Simulation summary

## rhombohedral Ru₄NbTaTi₂ (R3̄m, No. 166), neutral Ru-on-Ta antisite, 32-atom host supercell, chemical potentials taken from the elemental phases
LDA results
remark: doubtful: it includes the strain energy of another functional's geometry
formation energy: 1.25 eV

## trigonal NbTaHfC₃ (P3m1, No. 156), neutral H at an interstitial site, 24-atom host supercell, chemical potentials taken from the elemental phases
r2SCAN results
formation energy: 1.58 eV